Calculations on Cl migration by the vacancy mechanism in ZnSe (zinc-blende, on Se's site, paired with a vacancy of Se, charge +3) with CCSD(T) embedded in RPA+ (remark: The guest and the vacancy have formal charges of one sign, so they may repel, and be kept together only by the definition; this method missed its lab check) yield a barrier to long-range migration in 3D of 1.45 eV.